Simulation summary

According to r²SCAN+rVV10 shifted to the HSE06 gap, Rb2Sm2ZrSe6 [C2/m, No. 12] has a refractive index at long wavelengths of 2.38, an electronic permittivity of 5.68, a refractive index at 589 nm of 2.63, a birefringence at long wavelengths of 0.219, a birefringence at 589 nm of 0.359 and an onset of direct absorption at 1 per μm of 2.86 eV.
At the r²SCAN+rVV10 shifted to the HSE06 gap level, C13H4F5N [P-1] shows a refractive index at long wavelengths of 1.95, an electronic permittivity of 3.79, a refractive index at 589 nm of 2.11, a birefringence at long wavelengths of 0.854, a birefringence at 589 nm of 1.066 and an onset of direct absorption at 1 per μm of 2.57 eV.
According to r²SCAN shifted to the HSE06 gap, SrB2O2(OH)4 [C2/c, No. 15] has a refractive index at long wavelengths of 1.58, an electronic permittivity of 2.50, a refractive index at 589 nm of 1.59, a birefringence at long wavelengths of 0.013, a birefringence at 589 nm of 0.013 and a Abbe number of 87.
At the r²SCAN+U+rVV10 shifted to the HSE06 gap level, NaCrBr4 [C2/m, No. 12] shows a refractive index at long wavelengths of 2.01, an electronic permittivity of 4.04, a refractive index at 589 nm of 2.12, a birefringence at long wavelengths of 0.079, a birefringence at 589 nm of 0.088 and an onset of direct absorption at 1 per μm of 2.87 eV.
According to r²SCAN+rVV10 shifted to the HSE06 gap, C13H24OS2 [P2_1, No. 4] has a refractive index at long wavelengths of 1.68, an electronic permittivity of 2.84, a refractive index at 589 nm of 1.70, a birefringence at long wavelengths of 0.027, a birefringence at 589 nm of 0.030 and a Abbe number of 51.
At the r²SCAN shifted to the HSE06 gap level, Li3Y2AlS6 [C2/m, No. 12] shows a refractive index at long wavelengths of 2.33, an electronic permittivity of 5.43, a refractive index at 589 nm of 2.45, a birefringence at long wavelengths of 0.112, a birefringence at 589 nm of 0.145 and a Abbe number of 15.
According to r²SCAN shifted to the HSE06 gap, Li3SbSe3 [R3c, No. 161] has a refractive index at long wavelengths of 2.44, an electronic permittivity of 5.94, a refractive index at 589 nm of 2.64, a birefringence at long wavelengths of 0.247, a birefringence at 589 nm of 0.308 and a Abbe number of 8.9.
According to r²SCAN shifted to the HSE06 gap, Li6MnS4 [P4_2/nmc, No. 137] has a refractive index at long wavelengths of 1.97, an electronic permittivity of 3.86, a refractive index at 589 nm of 2.02, a birefringence at long wavelengths of 0.033, a birefringence at 589 nm of 0.039 and a Abbe number of 25.